First-principles data

DFT (r2SCAN) run on Cu [Fm-3m], interstitial O paired with V substituting for Cu, 108-site supercell, pair separation 1.76 Å, 3 common host neighbors, O coordinated by 3 Cu (remark: not checked against measurements) finished: binding energy of the complex (positive if association is favoured) = 0.718 eV
RPBE on rescaled r2SCAN geometries run on Ru [P63/mmc], H-N pair (interstitial H and interstitial N), 96-site supercell, 4.72 Å apart, sharing no host neighbours, H beside 6 Ru, N beside 6 Ru (remark: not checked against measurements) finished: binding energy of the complex (positive if association is favoured) = -0.022 eV
DFT (r2SCAN) run on Mo [Im-3m], B-F pair, with B interstitial and F substituting off-center for Mo,, supercell: 108 sites, separation: 2.26 Å, shared host neighbors: none, Mo neighbors: 5 for B, 5 for F (remark: not checked against measurements; may include binding to the vacancy beside F; the interaction reaches far, so further shells and periodic images may matter) finished: binding energy of the complex (positive if association is favoured) = 1.971 eV